DFT results

According to ωB97M-V//r²SCAN+rVV10, the reaction Ga* + 3 F* + 2 Hacnac(g) → Ga vacancy + GaF(acnac)2(g) + 2 HF(g) (acnac = 4-iminopent-2-en-2-olate) at a top Ga atom (originally bonded to 3 F and 2 O) on fluorinated β-Ga2O3(010), with 11.6 F per nm² (1.37 nm² cell) (remark: r2SCAN+rVV10 missed its lab check on which materials etch; the surface is metastable, as it has a lower form) has an overall reaction energy per atom removed of 3.68 eV.
At the ωB97M-V//r²SCAN+rVV10 level, the reaction Li* + F* + HI(g) → Li vacancy + LiI(g) + HF(g) at a top Li atom (originally bonded to 5 F) on LiF(100) (1.18 nm² cell) (remark: r2SCAN+rVV10 missed its lab check on which materials etch) shows an overall reaction energy per atom removed of 3.56 eV.
At the HSE06-D3(BJ)//r²SCAN+rVV10 level, the reaction Cu* + 2 Cl* + pyridine(g) → Cu vacancy + CuCl2(py)(g) (py = pyridine) at a top Cu atom (originally bonded to 4 Cl) on CuCl2(001) (1.67 nm² cell) (remark: not checked against measurements; a lower magnetic state may exist; its electronic state is in doubt) shows an overall reaction energy per atom removed of 2.16 eV.
According to ωB97M-V//r²SCAN+rVV10, the reaction Zr* + 4 F* + 2 Al(CH3)3(g) → ZrF2(CH3)2(g) + 2 AlF(CH3)2(g) at the added Zr atom (originally bonded to 6 F) on β-ZrF$_4$(100) with one ZrF$_4$ adunit (1.54 nm^2 surface supercell) (remark: r2SCAN+rVV10 missed its lab check on which materials etch) has an overall reaction energy per atom removed of 2.58 eV.
At the HSE06-D3(BJ)//r²SCAN+rVV10 level, the etch reaction NiO(s) + 2 CH3COOH(g) → Ni(CH3COO)2(g) + H2O(g) of bulk NiO (space group Fm-3m) (remark: only r2SCAN+rVV10 has a lab check's verdict; a structure isn't fully relaxed; another spin state is close in energy) shows an overall reaction energy per atom removed of 1.34 eV.
At the HSE06-D3(BJ)//r²SCAN+rVV10 level, the reaction Zn* + 2 F* + DME(g) → Zn vacancy + ZnF2(DME)(g) (DME = 1,2-dimethoxyethane) at a top Zn atom (originally bonded to 4 F and 1 O) on fluorinated wurtzite ZnO(10-10), with 11.9 F per nm² (1.34 nm² cell) (remark: not checked against measurements; the surface is metastable, as it has a lower form) shows an overall reaction energy per atom removed of 1.57 eV.
At the r²SCAN+rVV10 level, the etch reaction 1/2 In2O3(s) + 3 Htfac(g) → In(tfac)3(g) + 1.5 H2O(g) (tfac = trifluoroacetylacetonate) of In$_2$O$_3$ bulk (space group Ia-3) shows an overall reaction energy per atom removed of -0.04 eV.
According to RPBE//r²SCAN+rVV10, the reaction Zn* + 2 F* + TMEDA(g) → Zn vacancy + ZnF2(TMEDA)(g) (TMEDA = tetramethylethylenediamine) at a top Zn atom (originally bonded to 5 F) on ZnF2(110) (1.65 nm² cell) (remark: not checked against measurements) has an overall reaction energy per atom removed of 0.74 eV.
According to HSE06-D3(BJ)//r²SCAN+rVV10, the reaction Co* + 2 Cl* + HI(g) → Co vacancy + CoClI(g) + HCl(g) at a top Co atom (originally bonded to 5 Cl) on CoCl$_2$(10$\bar{1}$4) surface (1.49 nm^2 surface supercell) (remark: r2SCAN+rVV10 missed its lab check on which materials etch) has an overall reaction energy per atom removed of 2.83 eV.
At the RPBE//r²SCAN+rVV10 level, the etch reaction MgCl2(s) + 2 HCOOH(g) → Mg(HCOO)2(g) + 2 HCl(g) of bulk MgCl2 (space group R-3m) (remark: only r2SCAN+rVV10 has a lab check's verdict) shows an overall reaction energy per atom removed of 1.25 eV.
According to r²SCAN+rVV10, the reaction Al* + 3 F* + HBr(g) → Al vacancy + AlF2Br(g) + HF(g) at a top Al atom (originally bonded to 3 O and 3 F) on F-terminated α-Al$_2$O$_3$(0001) (15.3 F/nm²) (1.37 nm^2 surface supercell) (remark: this method missed its lab check on which materials etch) has an overall reaction energy per atom removed of 5.07 eV.
At the HSE06-D3(BJ)//r²SCAN+rVV10 level, the reaction La* + 3 F* + 2 Hacac(g) → La vacancy + LaF(acac)2(g) + 2 HF(g) at a top La atom (originally bonded to 9 F) on LaF$_3$(0001) surface (1.33 nm^2 surface supercell) (remark: r2SCAN+rVV10 missed its lab check on which materials etch) shows an overall reaction energy per atom removed of 5.13 eV.
According to HSE06-D3(BJ)//r²SCAN+rVV10, the etch reaction InF3(s) + 2 H(Me2amd)(g) → InF(Me2amd)2(g) + 2 HF(g) (Me2amd = N,N'-dimethylacetamidinate) of InF$_3$ bulk (space group R-3c) (remark: only r2SCAN+rVV10 has a lab check's verdict) has an overall reaction energy per atom removed of 2.41 eV.
According to rev-vdW-DF2//r²SCAN+rVV10, the etch reaction AlF3(s) + 2 PMe3(g) → AlF3(PMe3)2(g) of AlF$_3$ bulk (space group R-3c) (remark: only r2SCAN+rVV10 has a lab check's verdict) has an overall reaction energy per atom removed of 0.77 eV.
According to ωB97M-V//r²SCAN+rVV10, the etch reaction MnCl2(s) + PMe3(g) → MnCl2(PMe3)(g) of bulk MnCl2 (space group R-3m) (remark: only r2SCAN+rVV10 has a lab check's verdict) has an overall reaction energy per atom removed of 1.34 eV.
According to ωB97M-V//r²SCAN+rVV10, the reaction Hf* + 4 F* + HI(g) → HfF3I(g) + HF(g) at the added Hf atom (originally bonded to 6 F) on HfF$_4$(100) plus one HfF$_4$ unit (1.52 nm^2 surface supercell) (remark: r2SCAN+rVV10 missed its lab check on which materials etch) has an overall reaction energy per atom removed of 2.48 eV.
According to HSE06-D3(BJ)//r²SCAN+rVV10, the reaction Ti* + 4 F* + 2 SiCl4(g) → Ti vacancy + TiF2Cl2(g) + 2 SiFCl3(g) at a top Ti atom (originally bonded to 4 O and 2 F) on fluorinated anatase TiO2(101), with 10.3 F per nm² (1.16 nm² cell) (remark: r2SCAN+rVV10 missed its lab check on which materials etch) has an overall reaction energy per atom removed of 3.12 eV.
According to HSE06-D3(BJ)//r²SCAN+rVV10, the reaction Hf* + 4 F* + C2H6(g) → Hf vacancy + HfF3(C2H5)(g) + HF(g) at a top Hf atom (originally bonded to 5 F and 1 O) on amorphous HfO$_2$ film surface carrying 6.7 fluorine atoms per nm² (1.19 nm^2 surface supercell) (remark: r2SCAN+rVV10 missed its lab check on which materials etch; one patch of a glass that a learned potential made; the surface is metastable, as it has a lower form) has an overall reaction energy per atom removed of 6.21 eV.
According to RPBE//r²SCAN+rVV10, the reaction Pb* + 2 F* + Sn(acac)2(g) → Pb vacancy + PbF(acac)(g) + SnF(acac)(g) at a top Pb atom (originally bonded to 7 F) on β-PbF$_2$ (111) facet (1.35 nm^2 surface supercell) (remark: r2SCAN+rVV10 missed its lab check on which materials etch; the vacancy's form may be peculiar to r2SCAN+rVV10) has an overall reaction energy per atom removed of 2.25 eV.
At the RPBE//r²SCAN+rVV10 level, the reaction Ba* + 2 F* + Hacac(g) → Ba vacancy + BaF(acac)(g) + HF(g) at a top Ba atom (originally bonded to 7 F) on BaF2(111) (1.48 nm² cell) (remark: r2SCAN+rVV10 missed its lab check on which materials etch) shows an overall reaction energy per atom removed of 4.16 eV.
At the r²SCAN+rVV10 level, the reaction Sc* + 3 F* + 2 CO(g) → Sc vacancy + ScF3(CO)2(g) at a top Sc atom (originally bonded to 5 F) on ScF3(100) at its fivefold site (1.62 nm² cell) (remark: not checked against measurements; the vacancy's form may be peculiar to r2SCAN+rVV10) shows an overall reaction energy per atom removed of 4.28 eV.
According to ωB97M-V//r²SCAN+rVV10, the reaction Cu* + Cl* + CNCH3(g) → Cu vacancy + CuCl(CNCH3)(g) at a top Cu atom (originally bonded to 3 Cl) on CuCl(110) surface (1.60 nm^2 surface supercell) (remark: not checked against measurements; the whole slab distorted, so it may not be the real surface) has an overall reaction energy per atom removed of 0.94 eV.
According to ωB97M-V//r²SCAN+rVV10, the reaction Zr* + 4 F* + 4 Hhfac(g) → Zr vacancy + Zr(hfac)4(g) + 4 HF(g) at a top Zr atom (originally bonded to 6 F) on β-ZrF4(-111) (1.80 nm² cell) (remark: r2SCAN+rVV10 missed its lab check on which materials etch) has an overall reaction energy per atom removed of 1.95 eV.
At the ωB97M-V//r²SCAN+rVV10 level, the reaction Hf* + 4 F* + 2 C2H6(g) → Hf vacancy + HfF2(C2H5)2(g) + 2 HF(g) at a top Hf atom (originally bonded to already come out onto the surface, 6.3 Å from its site, and has 6 F) on fluorinated monoclinic HfO2(-111), with 18.3 F per nm² (in a rebuilt form of the surface, 1.31 nm² cell) (remark: r2SCAN+rVV10 missed its lab check on which materials etch; the surface has many rebuilt forms, and lower ones may exist; the surface is metastable, as it has a lower form) shows an overall reaction energy per atom removed of 7.69 eV.
At the ωB97M-V//r²SCAN+rVV10 level, the etch reaction NiCl2(s) + SMe2(g) → NiCl2(SMe2)(g) of bulk NiCl2 (space group R-3m) (remark: only r2SCAN+rVV10 has a lab check's verdict) shows an overall reaction energy per atom removed of 1.49 eV.
At the RPBE//r²SCAN+rVV10 level, the etch reaction LaCl3(s) + NH3(g) → LaCl3(NH3)(g) of LaCl$_3$ bulk (space group P63/m) (remark: only r2SCAN+rVV10 has a lab check's verdict) shows an overall reaction energy per atom removed of 0.53 eV.
At the r²SCAN+rVV10 level, the reaction Ga* + 3 F* + 3 CH4(g) → Ga vacancy + Ga(CH3)3(g) + 3 HF(g) at a top Ga atom (originally bonded to 5 F) on amorphous GaF3 (1.39 nm² cell) (remark: this method missed its lab check on which materials etch; one site of one small amorphous model) shows an overall reaction energy per atom removed of 6.14 eV.
According to r²SCAN+rVV10, the etch reaction 1/2 Cu2O(s) + Hhfac(g) → Cu(hfac)(g) + 0.5 H2O(g) of Cu$_2$O bulk (space group Pn-3m) has an overall reaction energy per atom removed of 1.81 eV.
At the rev-vdW-DF2//r²SCAN+rVV10 level, the reaction Mg* + 2 HCl(g) + PMe3(g) → Mg vacancy holding 2 H + MgCl2(PMe3)(g) at a top Mg atom (originally bonded to 5 O) on bare MgO(100) (1.41 nm² cell) (remark: not checked against measurements) shows an overall reaction energy per atom removed of -0.02 eV.
According to RPBE//r²SCAN+rVV10, the etch reaction SnF4(s) + 2 HCl(g) → SnF2Cl2(g) + 2 HF(g) of SnF$_4$ bulk (space group I4/mmm) (remark: only r2SCAN+rVV10 has a lab check's verdict) has an overall reaction energy per atom removed of -0.45 eV.
At the r²SCAN+rVV10 level, the etch reaction Co(s) + 2 HCl(g) + 2 PMe3(g) → CoCl2(PMe3)2(g) + H2(g) of Co (bulk) (space group P63/mmc) (remark: another spin state is close in energy) shows an overall reaction energy per atom removed of -2.12 eV.
According to r²SCAN+rVV10, the reaction Ir* + 3 Hhfac(g) → Ir(hfac)3(g) + 1.5 H2(g) at the added Ir atom (originally bonded to 3 Ir) on Ir(111) with an adatom (1.59 nm² cell) (remark: not checked against measurements) has an overall reaction energy per atom removed of -1.28 eV.